First-principles data

Hf5Ge3B (P63/mcm), (21-30) surface by DFT (r2SCAN) -> electron work function 4.38 eV
CeRhGa (Pnma), (001) surface plane by DFT (r2SCAN) -> electron work function 2.15 eV
WFe$_{2}$ Laves phase, (21$\bar{3}$0) surface plane by DFT (r2SCAN) -> electron work function 4.28 eV
ZrIr2 (Fd-3m), (210) surface by DFT (r2SCAN) -> electron work function 4.31 eV
Li2SrMg10 (Fmmm), (001) surface by DFT (r2SCAN) -> electron work function 3.28 eV
hexagonal NbB$_{2}$, (10$\bar{1}$1) surface plane by DFT (r2SCAN) -> electron work function 4.36 eV [measured: NbB2 (P6/mmm): work function = 4.07 eV (298 K)]
YPt$_{2}$In (P6$_{3}$/mmc), (10$\bar{1}$2) surface plane by DFT (r2SCAN) -> electron work function 3.80 eV
ScRhZn (Cmcm), (011) surface plane by DFT (r2SCAN) -> electron work function 3.78 eV
Hf3SiC (Cmcm), (011) surface by DFT (r2SCAN) -> electron work function 3.80 eV
FePd$_{6}$Au (P4/mmm), (112) surface plane by DFT (r2SCAN) -> electron work function 5.03 eV
Th2Cu2Sn (Cmmm), (041) surface by DFT (r2SCAN) -> electron work function 3.36 eV
Zr$_{5}$TiN$_{6}$ (C2/m), (131) surface plane by DFT (r2SCAN) -> electron work function 2.20 eV